DFT results

1T-TiS2 (P-3m1), +2% uniaxial strain along [11-20] / HSE12s / calculated minimum vertical band gap: 1.200 eV
Mg$_{3}$ZnO$_{4}$ (P3m1, #156), -2% axial strain in the [0001] direction / rigid-ion Morse (force field) / E$_{strained}$ − E$_{unstrained}$: 1.753 meV per atom / σ$_{uniaxial}$ (tensile > 0): -2.227 GPa